| crystal | space group | system | theory | remark | result |
|---|---|---|---|---|---|
| Pd6Se7Cl | P2_1/m | middle pair | r2SCAN | - | density of states N(E) averaged over approximately EF ± 0.4 eV 0.529 states/eV per atom; binding energy Eb of the defect pair (negative for attraction) -0.009 eV |
| Zn2Cu4Y(100) surface | I4/mmm | 9.5 Å film | r2SCAN | - | specific surface energy 1.6 J/m^2 |
| VTaGe | Imma | - | r2SCAN+SOC | - | atomic volume 15 A^3/atom |
| In2RhMg | Cmcm | - | HSE06 | - | calculated Eg 0.0 eV |
| CoSrAsO6 | P312 | - | HSE06 | - | lattice parameter a 4.857 Å; lattice parameter c 5.411 Å; D_calc 4.769 g/cc; mean distance to the closest neighbouring atom 1.897 Å; shortest interatomic distance 1.817 Å |
| CuCo3Mg2O8 | R3m | - | HSE12s | - | calculated width of the largest electronic gap close to EF 2.459 eV; calculated E_gap (HOMO-LUMO) 1.891 eV; largest on-site spin moment 1.077 Bohr magnetons |
| K2RbI3 | P-3m1 | - | PET-MAD-S 1.6 (machine-learned potential) | - | Hill-averaged shear modulus GH 6.74 GPa; polycrystalline Young's modulus (Hill) 16.85 GPa; single-crystal elastic constant C11 19.55 GPa; single-crystal elastic constant C12 5.29 GPa; single-crystal elastic constant C13 8.62 GPa; single-crystal elastic constant C33 17.14 GPa |
| Pb7SSe4Te2 | C2/m | V(Te)^{0}, 42-atom cell, from the pure elements | HSE06 | doubtful: it includes the strain energy of another functional's geometry | ΔEf 2.2 eV |
| V2PtSi2 | P4/mbm | Mo substituting for V, 1 in 12 | HSE06 | - | density of states N(E) averaged over approximately EF ± 0.4 eV 0.462 states/eV per atom |
| Sr2SbBr | I41/amd | - | HSE06 | - | bulk modulus 24 GPa |
| ordered Ga0.4Al0.6P | Cm | - | PBEsol | - | atomic volume 20 A^3/atom |
| Y2Mo2Ge2C | - | (100) film, about 9 Å thick (on the ordered crystal's own axes), with Cr for the outermost Mo | BEEF-vdW | - | E_vac − EF 3.8 eV |